With harmonic transition-state theory on r2SCAN+rVV10//rev-vdW-DF2, we obtain for the loss of one H atom from adsorbed CH3C(O)O to the Ru(10-15) surface, leaving CH2C(O)O* and H* (remark: the same calculation in rev-vdW-DF2 missed its lab check on barriers) a log10 of the forward rate constant in s⁻¹ (200 °C) of 3.7, a log10 of the forward rate constant in s⁻¹ (300 °C) of 5.1, a log10 of the forward rate constant in s⁻¹ (400 °C) of 6.1 and a log10 of the backward rate constant in s⁻¹ (300 °C, per site at unit coverages) of 5.9.

With harmonic transition-state theory on RPBE//rev-vdW-DF2, we obtain for the reaction SiF* + H* → HF* + Si* on Si-terminated C49-TiSi2(021) (axes a < c < b) a log10 of the forward rate constant in s⁻¹ (200 °C, per site at unit coverages) of -9.2, a log10 of the forward rate constant in s⁻¹ (300 °C, per site at unit coverages) of -5.3, a log10 of the forward rate constant in s⁻¹ (400 °C, per site at unit coverages) of -2.5 and a log10 of the backward rate constant in s⁻¹ (300 °C, per site at unit coverages) of 7.2.

With r2SCAN-D4//ωB97X-D3(BJ), we obtain for the gas-phase dissociative ionization e⁻ + AlCl3(NCMe) → AlCl2(NCMe) + Cl⁺ + 2 e⁻ (NCMe: acetonitrile) (remark: not checked against measurements) a thermochemical threshold energy at 0 K of 18.22 eV.

With CCSD(T)//ωB97X-D3(BJ), we obtain for the gas-phase DEA reaction OsS2 + e⁻ → OsS + S⁻ (remark: not checked against measurements; some of this molecule's thresholds have a large triples correction) a thermochemical threshold energy at 0 K of 2.87 eV.

Calculations on an O atom (neighbours Ga at 1.85 Å (which has 4 O), Zn at 2.01 Å (4 O), Zn at 2.04 Å (3 O), Zn at 2.29 Å (4 O); 3.11 Å from the defect) at an O vacancy (charge 0; the missing O was bonded to 1 In and 2 Zn; nearest metals Zn at 1.6 Å, Zn at 1.7 Å, In at 1.9 Å, Zn at 3.0 Å and Zn at 3.0 Å) in amorphous In-Ga-Zn-O (In:Ga:Zn = 1:3:6) (broadening of 1 eV, energy axis shifted so the ZnO peak matches experiment) with r2SCAN with half a core hole (remark: such values missed their lab check; a learned potential made the glass) yield an onset of the O K-edge absorption (where the cross-section reaches 0.25 Mb) of 531.91 eV, a centroid of the O K-edge absorption (over 528 to 548 eV) of 538.83 eV, a peak energy of the O K-edge absorption (1st of 2 peaks) of 536.5 eV and a peak energy of the O K-edge absorption (2nd of 2 peaks) of 544.0 eV.

With r2SCAN ΔSCF on r2SCAN+rVV10 geometries, we obtain for a C atom (in C6H17HfN2Se; bonded to 3 H and C; one of 2 alike) of the adsorbed product of the step O-Hf(NEtMe)3* + H2Se → O-Hf(NEtMe)2(SeH)* + HNEtMe (earlier: Hf(NEtMe)4 binds at O-H and loses NEtMe as HNEtMe) on hydroxylated α-cristobalite SiO2(101) (single silanols, 4.9 OH/nm²) (surface coverage 0.61 nm⁻²) (remark: its lab check passed, but had no case like this; the product may have lower forms) a core-level C 1s binding energy (from the vacuum level of the adsorbate-free surface, calibrated to one measured line) of 289.69 eV.

Calculations on a free-standing HfO2 slab (parent phase: cubic Fm-3m, orientation: (110), cation layers: 8) (each surface carrying 2 added H2O per 36 Å²) with r2SCAN on r2SCAN+rVV10 geometries (remark: not checked against measurements; the film left that phase as it relaxed, and what it became depends on the search) yield an excess energy per surface area (mean of both faces, relative to the crystal and free H2O at 0 K) of -0.434 J/m² and an energy relative to the bulk monoclinic (P21/c) phase and free H2O at 0 K of 111.7 meV per cation.

With PBEsol + Boltzmann transport with electron-phonon scattering, we obtain for Rh3Ti (#221) (remark: the same calculation in r2SCAN missed its lab check) a phonon-limited resistivity at 295 K of 11.2 μΩ cm and an electron mean free path at 295 K, as ρλ over the phonon-limited resistivity of 6.12 nm.

With rev-vdW-DF2, we obtain for the reaction cyclo[C(CC)CHCH(O)CHCHCH]* + O* → cyclo[C(CC)CCH(O)CHCHCH]* + OH* on Mo(111) (remark: this method missed its lab check) an activation barrier from the separately adsorbed reactants of 1.53 eV.

With ωB97M-V//r2SCAN+rVV10, we obtain for the reaction Hf* + F* + SiCl4(g) → HfCl* + SiFCl3(g) at a top Hf atom (originally bonded to 6 F) on HfF4(100) surface (simulation cell with a 1.52 nm² cross-section parallel to the surface) (remark: not checked against measurements) a reaction energy of the ligand's uptake of -0.30 eV.

With transition-state theory on r2SCAN+rVV10, we obtain for the reaction HfCp2Cl2 → C10H9Cl2Hf* + H* (by C-H scission; HfCp2Cl2 = dichlorobis(cyclopentadienyl)hafnium) on clean (111) surface of copper (at a gas pressure of 10 Pa, in a 0.88 nm² simulation cell) (remark: this method missed its lab check on sticking probabilities; assumes that the H is carried off) a log10 of the net rate per site in s⁻¹, ignoring competing reactions (150 °C) of -1.3, a log10 of the net rate per site in s⁻¹, ignoring competing reactions (250 °C) of -1.3, a log10 of the net rate per site in s⁻¹, ignoring competing reactions (350 °C) of -1.3 and a log10 of the net rate per site in s⁻¹, ignoring competing reactions (450 °C) of -1.2.

Calculations on Al vacancy in RuAl (Pm-3m) with r2SCAN + dilute-defect thermodynamics with r2SCAN vibrations (remark: this method missed its lab check on diffusion in compounds; uses lower magnetic states in which it wasn't relaxed) yield a log10 of the equilibrium concentration per lattice site at 400 °C (stoichiometric crystal) of -23.6, a log10 of the equilibrium concentration per lattice site at 400 °C (0.2 at.% excess Al) of -25.5 and a log10 of the equilibrium concentration per lattice site at 400 °C (0.2 at.% excess Ru) of -21.6.

Calculations on the reaction In(CH3)* + 2 F* → In vacancy + InF2(CH3)(g) at a top In atom (originally bonded to 6 F) on InF3(01-12) (1.17 nm² cell) with ωB97M-V//r2SCAN+rVV10 (remark: not checked against measurements) yield a desorption energy of the etch product of 3.62 eV.

Calculations on an O atom (bonded to 1 In and 3 Zn at 1.97 to 2.07 Å) in amorphous In-Zn oxide (In:Zn = 1:2) (defect-free, quenched sample 1) with r2SCAN with semicore states (remark: such values missed their lab check; a learned potential made the glass; the sign means little, as η is near 1) yield a quadrupole coupling C_Q of ¹⁷O of 2.48 MHz.

Calculations on gaseous Hf(NHSi(NH2)3)(CH3O)(MeCp)2 with ωB97X-D3(BJ) yield a dipole moment of 1.34 D.

Calculations on an excess Sb atom dissolved in fluorosilicate glass (SiOF) at 7% F (charge q = 0, average of all cells) with r2SCAN+rVV10 on r2SCAN geometries (remark: not checked against measurements; the glass is a bond-switching model) yield a barrier to migrate 10 Å from its lowest site of 1.86 eV.

Calculations on the reaction cyclo[C(CH2CH3)CH2CH2CHCH]* → EtCpH* + H* on Rh(211) (EtCpH: 1-ethylcyclopentadiene) with r2SCAN+rVV10//rev-vdW-DF2 (remark: not checked against measurements; the slab's lower magnetic state isn't used) yield a reaction energy (each species adsorbed separately) of -0.53 eV.

Calculations on an isolated pair of neutral S and Pb atoms (lowest electronic state found) with scalar-relativistic r2SCAN yield a highest occupied orbital energy (0.3 Å apart) of -3.83 eV, a highest occupied orbital energy (0.35 Å apart) of -2.08 eV, a highest occupied orbital energy (0.4 Å apart) of -1.76 eV, a highest occupied orbital energy (0.45 Å apart) of -2.40 eV, a highest occupied orbital energy (0.5 Å apart) of -2.53 eV and a highest occupied orbital energy (0.6 Å apart) of -2.72 eV.

Calculations on AlCl3 on unpassivated GaSb(110) (coverage 0.63 × 10¹⁴ cm⁻², molecular state) with r2SCAN+rVV10 yield a deformation energy of the surface of 0.40 eV, a deformation energy of the adsorbate of 1.04 eV, an interaction energy of the deformed adsorbate and surface of -3.24 eV, a nonlocal dispersion term of the adsorption energy of -0.35 eV, a zero-point energy change on adsorption of 0.02 eV and a highest harmonic wavenumber of the adsorbate of 535 cm-1.

With harmonic transition-state theory on rev-vdW-DF2, we obtain for the reaction Ta(NH3)F3* → Ta(NH3)F2* + F* on N-terminated ε-TaN(10-11) (remark: this method missed its lab check on barriers; the barrier may be too low, as DFT didn't follow the whole path) a log10 of the forward rate constant in s⁻¹ (200 °C) of 11.0, a log10 of the forward rate constant in s⁻¹ (300 °C) of 11.4, a log10 of the forward rate constant in s⁻¹ (400 °C) of 11.7 and a log10 of the backward rate constant in s⁻¹ (300 °C, per site at unit coverages) of 4.8.

With r²SCAN, we obtain for an additional gallium atom in the amorphous W2N matrix (seeded in the largest open-volume sites and relaxed, site-averaged) (remark: a learned potential made the glass) a Bader charge of Ga (at the easiest hop's saddle) of 0.40 e, a Bader volume of Ga (at the easiest hop's saddle) of 13.0 Å³, a magnetic moment of Ga (at the easiest hop's saddle) of 0.0 μB and a distance from Ga to its nearest atom (at the easiest hop's saddle) of 2.10 Å.

Calculations on the ligand transfer F* + Hacac → acac* + HF, which hands acac to a top Al atom (originally bonded to 3 O and 3 F) on fluorinated alpha-Al2O3(0001), 15.3 F/nm² (simulation cell with a 1.37 nm² cross-section parallel to the surface) with r2SCAN+rVV10 (remark: this method missed its lab check on barriers; a higher saddle may lie on the way; a lower path may exist; a surface atom is also pulled from its site; the product has a lower form; the saddle may be that of another motion) yield an overall barrier (largest rise from any state to a later one, desorption included) of 3.01 eV.

Calculations on a Cl atom (bonded to Al, and to Ga of the surface) of intact adsorbed AlCl3 on amorphous InGaZnO4 surface at a coverage of 6.9 OH per nm² (surface coverage 0.86 nm⁻²) with r2SCAN+rVV10 (remark: one small patch, and a learned potential made the glass; the surface is metastable, as it has a lower form; a bond of the surface opens) yield a bond length Cl-Al of 2.21 Å, a bond length Cl-Ga (to the surface) of 2.58 Å and a height above the adsorbate-free surface's top heavy atom of 0.5 Å.

With rev-vdW-DF2, we obtain for nitrogen atom bound to the bare tungsten(110) surface (coverage of 0.88 nm⁻²) a shortest bond from adsorbate N to surface W of 1.96 Å.

With r2SCAN+rVV10, we obtain for Sc-doped wurtzite AlN with Sc on 16.7% of cation sites ((0001) film, biaxial strain ε = -3%, one quasi-random cation arrangement in an Al40Sc8N48 cell) a mean Born effective charge of Al (perpendicular to c) of 2.57 e, a mean Born effective charge of Al (along c) of 2.69 e, a mean Born effective charge of Sc (perpendicular to c) of 3.03 e, a mean Born effective charge of Sc (along c) of 3.15 e, a mean Born effective charge of N (perpendicular to c) of -2.64 e and a mean Born effective charge of N (along c) of -2.76 e.

Calculations on an O atom (bonded to 2 Ga and 2 Zn; 3.50 Å from the defect) at interstitial H (charge +1; as a hydroxyl; nearest metals Ga at 2.4 Å, Ga at 2.4 Å, Zn at 2.4 Å, Ga at 2.7 Å and Zn at 2.8 Å) in amorphous In-Ga-Zn-O (In:Ga:Zn = 1:2:1) with HSE06 on r2SCAN geometries (remark: such values missed their lab check; a learned potential made the glass; the sign means little, as η is near 1) yield a quadrupole coupling C_Q of ¹⁷O of -2.44 MHz.

With r2SCAN+rVV10, we obtain for a Si atom (bonded to H and 3 Cl, and to N of the surface) of intact adsorbed SiHCl3 on amorphous Si3N4 with NH2 and NH surface densities of 4.3 and 4.3 nm⁻², respectively (surface coverage 0.86 nm⁻²) (remark: one small patch, and a learned potential made the glass; the surface is metastable, as it has a lower form) a bond length Si-H of 1.46 Å, a shortest bond length Si-Cl of 2.08 Å, a longest bond length Si-Cl of 2.21 Å, a bond length Si-N (to the surface) of 2.06 Å and a height above the adsorbate-free surface's top heavy atom of 0.1 Å.

Calculations on Hf(NMe2)4 adsorbed on bare In0.5Ga0.5As(110) (coverage 0.51 × 10¹⁴ cm⁻², molecular state) with ωB97M-V//r2SCAN+rVV10 (remark: the same calculation in r2SCAN+rVV10 missed its lab check; the alloy is an ordered stand-in) yield an adsorption energy (negative if bound) of -2.22 eV.

With r2SCAN+rVV10, we obtain for a C atom (bonded to 3 H and Pt; 6.3 Å above the adsorbate-free surface's top heavy atom) of intact adsorbed Pt(MeCp)Me3 on bare CoSi2(111), ending in a Si-Co-Si trilayer (coverage 0.91 per nm²) a bond length C-H of 1.09 Å and a bond length C-Pt of 2.05 Å.

Calculations on the V_Ti–H_i pair in anatase TiO2 (charge -3, atom: O with 1 H at 0.99 Å and 2 Ti at 1.97 Å, 1.0 Å from the defect) with r2SCAN ΔSCF (remark: such values missed their lab check) yield a core-level O 1s binding-energy shift (relative to the perfect crystal) of 0.71 eV, an initial-state part of the O 1s shift (relative to the perfect crystal) of -0.04 eV and a final-state (screening) part of the O 1s shift (relative to the perfect crystal) of 0.75 eV.

Calculations on the elementary step *Al(CH3CH(CH2)CH3)2Cl → *Al(CH3CH(CH2)CH3)Cl + *CH3CH(CH2)CH3 over the Al–Ir-terminated IrAl (110) facet with RPBE//rev-vdW-DF2 (remark: an adsorbate has partly split) yield an activation barrier from the adsorbed reactant of 0.44 eV.

Calculations on the conversion of adsorbed TaI5 and adsorbed SiI3 into adsorbed TaI4 and adsorbed SiI4 on Si-terminated TaSi2(10-12) with harmonic transition-state theory on optB88-vdW//rev-vdW-DF2 (remark: the same calculation in rev-vdW-DF2 missed its lab check on barriers; close to its periodic image, so may depend on the cell's size; a lower path, on which other bonds change too, may exist; the barrier may be far too high, as the path may not begin at the reactant's lowest pose; further bonds break past the saddle) yield a log10 of the forward rate constant in s⁻¹ (200 °C, per site at unit coverages) of 6.1, a log10 of the forward rate constant in s⁻¹ (300 °C, per site at unit coverages) of 7.3, a log10 of the forward rate constant in s⁻¹ (400 °C, per site at unit coverages) of 8.1 and a log10 of the backward rate constant in s⁻¹ (300 °C, per site at unit coverages) of 10.0.